{"formula": "Ni6Cu3Sn2Sb", "sg": "#164", "case": "Au_Ni (next to 4 Cu, 1 Sb and 3 Sn), 1 out of 24", "xc": "PBEsol", "substitution energy [eV]": 0.8}
{"formula": "Sn5Ge2Si5", "sg": "#6", "case": "Bi_Sn (next to 1 Ge and 3 Sn), 1 out of 10", "xc": "HSE06", "remark": "doubtful: it includes the strain energy of another functional's geometry", "substitution energy [eV]": 0.8}
{"formula": "Cd2Zn4SSe5", "sg": "#8", "case": "Al_Zn (site 4 of 4), 1 out of 12", "xc": "PBEsol", "remark": "doubtful", "substitution energy [eV]": 0.7}
{"formula": "Co2NiB", "sg": "#5", "case": "Cu_Ni, 1 out of 8", "xc": "HSE06", "remark": "doubtful: it includes the strain energy of another functional's geometry", "substitution energy [eV]": 0.7}
{"formula": "VRuRhZn", "sg": "#216", "case": "Ti_V, 1 out of 8", "xc": "r2SCAN+D3(BJ)-ATM", "substitution energy [eV]": -1.1}
{"formula": "PdAgF6", "sg": "P-1", "case": "Cl substituting for F (site 1 of 6), 1 in 36", "xc": "r2SCAN+rVV10", "remark": "doubtful: it includes the strain energy of another functional's geometry", "substitution energy [eV]": 1.2}
{"formula": "BaTiO3 (barium metatitanate)", "sg": "#20", "case": "Gd_Ba (site 1 of 2), 1 out of 6", "xc": "HSE06", "substitution energy [eV]": 0.4}
{"formula": "Cs2SnCl2At2", "sg": "I4/mmm", "case": "Ga substituting for Sn, 1 in 5", "xc": "PBEsol", "substitution energy [eV]": 0.6}
{"formula": "BaPd2P4", "sg": "#139", "case": "O_P, 1 out of 16", "xc": "WC", "substitution energy [eV]": -0.4}
{"formula": "Sc4Sb3Te", "sg": "#65", "case": "Hf_Sc (next to 5 Sb and 1 Te), 1 out of 16", "xc": "r2SCAN+SOC", "remark": "doubtful: it includes the strain energy of another functional's geometry", "substitution energy [eV]": 1.5}
{"formula": "Fe11Si5", "sg": "#221", "case": "As_Fe (next to 8 Fe), 1 out of 22", "xc": "PBEsol", "substitution energy [eV]": 0.5}
{"formula": "MnCO3", "sg": "P2/c", "case": "Sn substituting for C, 1 in 6", "xc": "LDA", "remark": "not the ground state; doubtful: it includes the strain energy of another functional's geometry", "substitution energy [eV]": 1.6}
{"formula": "CsRbCd2P2", "sg": "#164", "case": "Sb_P, 1 out of 8", "xc": "SevenNet-l3i5+D3(BJ) (machine-learned potential)", "substitution energy [eV]": 0.0}
{"formula": "orthorhombic diantimony trisulfide", "case": "As_S (2-fold site), 1 out of 24", "xc": "r2SCAN+D3(BJ)", "substitution energy [eV]": 1.6}
{"formula": "W2SnS4Se2", "sg": "#1", "case": "Cl_S (site 4 of 4), 1 out of 16", "xc": "PET-OMat-S (machine-learned potential)", "remark": "doubtful: it includes the strain energy of another functional's geometry", "substitution energy [eV]": -0.7}
{"formula": "AlB2-type ZrB2", "sg": "P6/mmm", "case": "Rh substituting for Zr, 1 in 8", "xc": "r2SCAN+SOC", "substitution energy [eV]": 4.4}